{"compound": "amorphous InGaZnO4 of low density (5.24 g/cm³)", "system": "Ga atom (bonded to 4 O; 3.09 Å from the defect) at an O vacancy holding two H (charge 0; as two H on metals; the missing O was bonded to 2 In and 2 Zn; nearest metals Zn at 2.1 Å, In at 2.2 Å, Zn at 2.6 Å, In at 3.2 Å and Ga at 3.4 Å)", "method": "r2SCAN", "remark": "such values missed their lab check; a learned potential made the glass; includes a lasting rearrangement of the glass", "⁷¹Ga C_Q [MHz]": 14.9, "EFG tensor asymmetry": 0.71}